With r2SCAN meta-GGA, we obtain for TmPdSn [P-62m] (remark: metallic, and in good metals electrons carry most of the heat) a Wiedemann–Franz electronic thermal conductivity at 300 K of 19 W/mK, a B/G of 2.28, a longitudinal speed of sound of 4.06 km/s, a speed of sound (transverse waves) of 2.14 km/s, an average acoustic velocity of 2.39 km/s, a θ<sub>Debye</sub> of 258 K and a κ<sub>ph</sub>,min of 0.61 W/mK.
With r2SCAN+rVV10 shifted to the HSE06 gap, we obtain for LiBaLaSe3 [Cmcm] a calculated absorption onset relative to the band gap of 0.49 eV, a direct optical absorption onset E<sub>onset</sub> at 10 μm⁻¹ of 3.77 eV, a direct-transition absorption coefficient α(589 nm) of 0.00 per μm and a theoretical maximum power conversion efficiency of a 0.5 μm thick solar cell from direct absorption of 5.1 %.
Calculations on Ba4Zn3Ge [Pmm2] with r2SCAN meta-GGA yield a ρλ product along the least favorable axis of 162 ×10⁻¹⁶ Ω m² and a spin polarisation of the current of 3 %.
Calculations on MnPdZn<sub>2</sub> [I4/mmm] with r2SCAN meta-GGA yield a relative change in magnetic moment per unit volumetric strain, (dM/M)/(dV/V) of 0.40 and a bulk modulus B of 124 GPa.
Calculations on C<sub>9</sub>H<sub>24</sub>Ga<sub>2</sub>N<sub>2</sub> [P2/c] with r2SCAN+rVV10 yield a Ga quadrupolar coupling magnitude of 89.0 MHz and a max. NQR freq. (Ga) of 44.8 MHz.
With r2SCAN meta-GGA, we obtain for IrGe<sub>2</sub> [Pnnm] an absorptive part of the interband relative permittivity at 0.5 eV of 38, an absorptive part of the interband relative permittivity at 0.75 eV of 20, an absorptive part of the interband relative permittivity at 1 eV of 14, an absorptive part of the interband relative permittivity at 1.25 eV of 9.4, an absorptive part of the interband relative permittivity at 1.5 eV of 9.5 and an absorptive part of the interband relative permittivity at 2 eV of 9.3.
With r2SCAN meta-GGA, we obtain for YPdSn [P-62m] an ω<sub>p</sub> of 3.02 eV, an rms electron group velocity at E<sub>F</sub> of 4.72 ×10⁵ m/s, a ρλ of 26.1 ×10⁻¹⁶ Ω m², a smallest principal plasma frequency of 2.56 eV, a largest principal value of ω<sub>p</sub> of 3.77 eV and a ρ × λ (best axis) of 16.3 ×10⁻¹⁶ Ω m².
With r2SCAN meta-GGA, we obtain for Ti3Ir3Ge2Si [P-62m] a CIE 1976 lightness of 76, an a* of 0.00, a b* (CIELAB color) of 2 and a CIELAB chroma C* of 2.
Calculations on Y2SeI2 [R-3m] with r2SCAN+rVV10 yield a calculated electronic band gap of 0.00 eV.
Calculations on W2Cr3Mn [R-3m] with r2SCAN meta-GGA yield a Mn-projected spin moment magnitude from a calculation with spin-orbit coupling of 2.50 μB.
Calculations on BiAlO3 [I4/mcm] with r2SCAN meta-GGA yield an Al quadrupolar coupling magnitude of 0.624 MHz and a max. NQR freq. (Al) of 0.187 MHz.
Calculations on HfZrIr<sub>2</sub>As<sub>2</sub> [Pm] with r2SCAN shifted to the HSE06 gap yield a calculated absorption onset relative to the band gap of 0.04 eV, a direct optical absorption onset E<sub>onset</sub> at 10 μm⁻¹ of 2.11 eV, a direct-transition absorption coefficient α(589 nm) of 10 per μm and a theoretical maximum power conversion efficiency of a 0.5 μm thick solar cell from direct absorption of 18.4 %.
Calculations on Nb<sub>6</sub>VW<sub>2</sub> [C2/m] with r2SCAN meta-GGA yield an elastic stiffness constant C<sub>46</sub> of -1.3 GPa.
Calculations on copper germanium selenide [P31m] with r2SCAN meta-GGA yield a N_3d(E<sub>F</sub>) of Cu in states/(eV·Cu atom) of 0.28, a N_4s(E<sub>F</sub>) of Ge in states/(eV·Ge atom) of 0.34, a N_4p(E<sub>F</sub>) of Ge in states/(eV·Ge atom) of 0.18 and a N_4p(E<sub>F</sub>) of Se in states/(eV·Se atom) of 0.47.
With r2SCAN+rVV10, we obtain for BaIn<sub>2</sub>PaCl<sub>8</sub> [Pmmm] a Pa–Cl nearest-neighbor distance of 2.73 Å, an In–Cl nearest-neighbor distance of 3.04 Å and a Ba–Cl nearest-neighbor distance of 3.10 Å.
Calculations on K<sub>2</sub>As<sub>3</sub> [Fmmm] with r2SCAN+rVV10 yield a m*<sub>DOS</sub> (electrons) of 2.4 m₀, a N<sub>c</sub> at 300 K of 9.2e+19 cm⁻³, a gap to the next-higher conduction band of 0.00 eV, a m<sub>h</sub>* of 0.55 m₀, a m<sub>dh</sub>* of 0.65 m₀ and an effective density of states for holes at T = 300 K of 1.3e+19 cm⁻³.
With r2SCAN+rVV10, we obtain for K2TiSeS2 [Cmcm] a ΔE<sub>f</sub> of -1.57 eV/atom.
With r2SCAN+U, we obtain for FeSc<sub>2</sub>TiO<sub>6</sub> [P1] a hole effective mass along [011] of 6.5 m₀.
Calculations on double perovskite NaLaMgWO<sub>6</sub> [C2/m] with r2SCAN shifted to the HSE06 gap yield a RI (long-wavelength limit) of 2.05, an ε<sub>∞</sub> of 4.19, a RI at 589 nm of 2.10, a zero-frequency electronic birefringence Δn(0) of 0.058, a birefringence (λ = 589 nm) of 0.066 and an Abbe value of 29.
Calculations on TaGaAs [P4/nmm] with r2SCAN meta-GGA yield an elastic stiffness constant C<sub>11</sub> of 240 GPa, an elastic stiffness constant C<sub>12</sub> of 134 GPa, an elastic stiffness constant C<sub>13</sub> of 81.1 GPa, an elastic stiffness constant C<sub>33</sub> of 311 GPa, an elastic stiffness constant C<sub>44</sub> of 81.8 GPa and an elastic stiffness constant C<sub>66</sub> of 148 GPa.
With r2SCAN meta-GGA, we obtain for YAu3 [Fm-3m] a N_4d(E<sub>F</sub>) of Y in states/(eV·Y atom) of 0.72 and a N_5d(E<sub>F</sub>) of Au in states/(eV·Au atom) of 0.049.
With r2SCAN+rVV10, we obtain for C10H13ClN4O5S2 [P-1] a hole effective mass m<sub>h</sub>* at 16° to the [1−10] axis of 13 m₀ and a hole effective mass m<sub>h</sub>* at 8° to the [111] axis of 43 m₀.
With r2SCAN+rVV10, we obtain for Tl<sub>3</sub>S<sub>5</sub> [P-1] an average partial charge on thallium by Bader partitioning of 0.62 e and an average partial charge on sulfur by Bader partitioning of -0.37 e.
With r2SCAN+rVV10, we obtain for KCe<sub>2</sub>CuSe<sub>4</sub> [Cmcm] a ΔE<sub>f</sub> of -1.75 eV/atom.